First-principles data

Within r2SCAN, the (001) CaMnSn surface (space group P4/nmm, no. 129) (Ca-terminated, with Sn beneath, from the bulk band edges) is found to have an EA of 2.35 eV.

the (31-2) NiMn₄O₈ surface (space group C2/m, no. 12) (O-terminated, with O and Mn beneath, from the bulk band edges) was studied in r2SCAN+U, where its EA equals 4.87 eV.